Simulation summary

DFT-PBEsol run on ErPm₃ (space group P6₃/mmc), (303̄1) surface finished: surface energy γ = 1.01 J/m2
DFT (r2SCAN) run on CoHf₂In (space group P4/mmm) finished: resistivity–mean free path product = 14.6 10⁻¹⁶ Ω m², best-axis ρλ product = 13.6 10⁻¹⁶ Ω m², (ρλ)_max (worst axis) = 15.1 10⁻¹⁶ Ω m², spin polarization of the current (negative for minority spin) = 19 %
Boltzmann equation in r2SCAN+U run on Sr5Mn5O13 (space group P4/m) finished: relative contribution of phonon coherences to the lattice thermal conductivity at 300 K (BTE, r2SCAN+U) = 13.90 %, average phonon linewidth-to-frequency ratio at 300 K from the Boltzmann transport equation with r2SCAN+U = 2.24 %
DFT (r2SCAN) run on Gd3Y5O12 (space group P1) finished: shear modulus of elasticity = 63 GPa, E = 165 GPa
perturbation theory (r2SCAN) run on MgHgTe2 (space group I-42d), temperature: 600, bands: hse06, carriers: electrons, doping: 19 finished: AMSET input high-frequency relative permittivity = 7.7
DFT (r2SCAN) run on BaCuGe (space group P-6m2), (11-20) surface finished: surface energy γ = 0.76 J/m2
Boltzmann equation in r2SCAN+U run on B₆LaMnO₁₈Sr₆ (space group P1̄) finished: relative contribution of phonon coherences to the lattice thermal conductivity at 300 K (BTE, r2SCAN+U) = 31.66 %, average phonon linewidth-to-frequency ratio at 300 K from the Boltzmann transport equation with r2SCAN+U = 3.80 %
hybrid DFT (HSE06) run on As₄CdGa₄S (space group R3m), temperature: 300 finished: lattice thermal cond. κ_latt ∥ c (T = 300 K, HSE06, Boltzmann eq.) = 10.24 W/m·K
DFT-PBEsol run on La₃OZr (space group Pm3̄m), (1 1 1) surface finished: surface energy γ = 1.12 J/m2
DFT (r2SCAN) run on CTi₃ (space group Immm) finished: formation enthalpy = -0.48 eV per atom
r2SCANh run on HoTiTaO6 (space group P21/c) finished: formation enthalpy = -3.53 eV per atom
HSE06, on the structure from r2SCAN run on Gd₂O₄Sr (space group Pnma) finished: ε∞ (HSE06) = 3.86
r2SCAN's bands fitted to HSE06's (with spin-orbit coupling) run on zinc-blende GeSi finished: band-gap energy of the bands employed, from HSE06 with spin-orbit coupling (SOC) = 1.04 eV
perturbation theory (r2SCAN) run on MgCdGe2As4 (space group I-4), temperature: 900, bands: hse06, carriers: electrons, doping: 19 finished: AMSET input high-frequency relative permittivity = 11.8
DFT (r2SCAN) run on GaSrZn (space group P6₃/mmc), (101̄3) surface finished: surface energy γ = 0.79 J/m2
linear response in r2SCAN run on GaNb₅ (space group Cmmm) finished: electron-phonon coupling constant = 0.78